compound	symmetry	system	method	remark	result
Al1 As1	F$\bar{4}$3m, no. 216	beryllium on the aluminum sublattice at the Al-core 30° Shockley partial dislocation, Burgers vector 1/6⟨112⟩, line along ⟨110⟩, glide plane (111), core structure: glide set, with its core atoms paired along the line, one defect per 16.1 Å of line	HSE06 on r²SCAN geometries	not checked against measurements	most stable charge state at the dislocation core with the Fermi level at mid-gap 1 e; equilibrium charge state q in the bulk for E$_{F}$ = E$_{VBM}$ + E$_{g}$/2 -1 e
periclase (MgO)	-	Au atom occupying a Mg lattice site (Au$_{Mg}$), spin state with total moment 2 μB for defect charge +1 and 1 μB for defect charge 0	r²SCAN	the spin is unsure; such energies were too low in their lab check	vertical optical emission energy, conduction band to defect, charge +1 before capture 2.61 eV; vertical photoionization energy for electron emission from charge state 0 5.04 eV; photon energy of vertical emission on hole capture at charge 0, if radiative 0.65 eV; vertical photoionization energy for hole emission from charge state +1 3.08 eV
alpha-quartz SiO$_{2}$	-	Ga-S pair (Ga$_{Si}$–S$_{O}$), charge-state-specific ground-state geometry	r²SCAN	the supercell may bias an open shell's anisotropy; not checked against measurements	biaxial strain coefficient of the formation energy, (001) plane, tensile strain positive, charge state q = 0 -104 meV/%; dE_f/dε for uniaxial stress ∥ [100] (ε > 0 in tension, q = 0, min. over orientations) -82 meV/%; strain derivative of the defect formation energy for uniaxial stress along [100] (tensile strain positive), charge state 0, maximum over defect orientations -5 meV/%
H$_{2}$O$_{2}$ oxidation of the Si-Si bond in SiF$_{3}$-SiF$_{3}$, a cluster model of silicon, in water	-	3 additional explicit water molecules, 1 M etchant, stepwise oxidation, alternative to the lowest pathway found	LC-ωPBE-D3(BJ)/SMD//B3LYP-D4	this method missed its lab check	maximum Gibbs energy rise from the reactants or any minimum to a later transition state at 25 °C 38.8 kJ mol⁻¹
α-AlF$_{3}$(01$\bar{1}$2), six-coordinated site	-	reaction Al* + F* + Hacac(g) → Al(acac)* + HF(g) at a top Al atom (originally bonded to 6 F), simulation cell with a 1.92 nm² cross-section parallel to the surface	RPBE//r²SCAN+rVV10	not checked against measurements	energy of reaction for ligand uptake -0.24 eV
gaseous NiMe(cod)	-	name: (1,5-cyclooctadiene)(methyl)nickel	ωB97M-V//ωB97X-D3(BJ)	not checked against measurements; a ground state's spin is unsure	adiabatic ionisation energy 6.43 eV
Au1 Sn1	P6$_{3}$/mmc, no. 194	NiAs-type, (10$\bar{1}$0)[$\bar{1}$2$\bar{1}$0] shear, other stress components relaxed	r²SCAN	past the first instability in r2SCAN	lowest phonon frequency on a small supercell's q-grid at shear strain γ = 31.5% (zone-center acoustic modes omitted, negative for an unstable mode) -0.31 THz
chlorinated alpha-Al$_{2}$O$_{3}$ (0001) with 5.1 terminal Cl per nm² plus 5.1 bridging OH per nm²	-	surface Cl atom (bonded to Al, and to Zr of the adsorbate; 0.1 Å below the adsorbate-free surface's top heavy atom) beside the adsorbed product of the step O-H* + Zr(NMe2)4 → O-Zr(NMe2)3* + HNMe2, θ = 0.73 nm⁻²	r²SCAN on r²SCAN+rVV10 geometries	the product may have lower forms	Cl Bader charge (ground state) -0.76 e; Bader atomic charge q(Cl) in the core-hole final state, hole charge counted -0.02 e
reaction TiBr$_{4}$* → TiBr$_{3}$* + Br* on Al-terminated Al$_{3}$Ti(110) precovered with 5.7 C$_{2}$H$_{5}$ per nm²	-	1.4 nm² of surface per periodic cell	harmonic transition-state theory on RPBE//rev-vdW-DF2	the barrier may be too high, as the path starts above the reactants' lowest state; the program warned about an electronic state; the layer rearranges into a higher form than its reference, and a lower one may exist; only an estimate, as no saddle converged; may be too fast, as any rise to the separated fragments isn't counted; the reactant is unbound in this method, so this means little	200 °C forward rate constant, log10(k/s⁻¹) -6.7; 300 °C forward rate constant, log10(k/s⁻¹) -3.3; 400 °C forward rate constant, log10(k/s⁻¹) -1.0
Si(111) fully capped with H on top Si sites, 5.2 nm⁻² of which have been exchanged for F	-	one impact of a neutral 25 eV Ar atom, perpendicular incidence, target point 0.1 Å from the highest Si, line 0.10 Å from H lying 1.5 Å above the top and 0.10 Å from Si lying at the top, substrate at 0 K, depth zero at the host's highest atom and negative above it	r²SCAN molecular dynamics	one trajectory, not a mean	kinetic energy of the projectile at t = 35.3 fs 8.49 eV; kinetic energy of the projectile at t = 46.9 fs 3.54 eV; kinetic energy of the projectile at t = 114.7 fs 0.01 eV; kinetic energy of the projectile at t = 195.7 fs 0.44 eV; kinetic energy of the projectile at t = 249.7 fs 1.70 eV; kinetic energy of the projectile at t = 291.7 fs 1.85 eV
fcc Ir symmetric tilt Σ5 (210)/[001] GB with Nb solute	-	solute swapped for an Ir atom 1.8 Å from the plane of the boundary, one per 0.83 nm² of boundary area	r²SCAN	this method missed its lab check	E$_{seg}$ relative to a substitutional site in bulk Ir (negative if bound) -0.12 eV
β-Si$_{3}$N$_{4}$(0001) (NH$_{2}$: 6.0/nm², NH: 6.0/nm²)	-	reaction N-SiBr3* + NH3 → N-SiBr2(NH2)* + HBr (co-reactant's ligand exchange; following N-H* + SiBr4 → N-SiBr3* + HBr; the grafted Si is bonded to one NH of the surface), calculated in a cell of 1.50 square nanometers	r²SCAN+rVV10	not checked against measurements	reactant adsorption energy (negative if bound) -0.45 eV; ΔE$_{rxn}$ (separated reactants → separated products) 0.26 eV; reaction energy at the best site found, after byproduct desorption and relative to the separated reactants 0.20 eV; ΔE (separated reactants → adsorbed products, before desorption) -0.09 eV; desorption energy of the gas-phase product 0.36 eV